| Compound | Symmetry | System | Theory | Remark | γ_surf [J m⁻²] |
|---|---|---|---|---|---|
| Rb4Au2O | C2/m | (010) surface, 10.8 Å film | mBEEF | doubtful: it includes the strain energy of another functional's geometry | 0.21 |
| Ir8Ta(100) | I4/mmm | 8.2-Å-thick slab | GGA-PBEsol | - | 3.40 |
| SnZnBa2(010) | P2_1/m | 7.2-Å-thick slab | r²SCAN | - | 0.56 |
| Al5Ga4Zn(110) | P2/m | 8.1-Å-thick slab | PET-OMat-S (machine-learned potential) | - | 0.61 |
| AlNiRuNb(110) | F-43m | 10.7-Å-thick slab | LDA | doubtful: it includes the strain energy of another functional's geometry | 2.22 |
| LaTi2Ga4 | I4/mmm | (100) surface, 10.3 Å film | vdW-DF3-opt2 | doubtful: it includes the strain energy of another functional's geometry | 1.52 |
| BaScAs | P4/nmm | (101) surface, 4.0 Å film | r²SCAN | - | 0.68 |
| Cs2ZrCl4Br2 | C2/m | (100) surface, 12.8 Å film | TM | doubtful: it includes the strain energy of another functional's geometry | 0.13 |
| Ag2BaSiS2Te2(100) | C2 | 14.2-Å-thick slab | GGA-PBEsol | doubtful: the cells may differ in a second way, such as a distortion that only some of them made, so their differences needn't come from the stated change | 0.20 |
| Sn3Pd4Mg2(001) | C2/m | 9.1-Å-thick slab | SevenNet-l3i5 (machine-learned potential) | - | 0.56 |
| lanthanum aluminate (LaAlO3) | C2/c | (001) face, 11.3-Å-thick slab | TM | doubtful: it includes the strain energy of another functional's geometry | 0.82 |
| GaZn2CaSi(100) | I-4m2 | 8.0-Å-thick slab | PET-OMat-S (machine-learned potential) | - | 0.65 |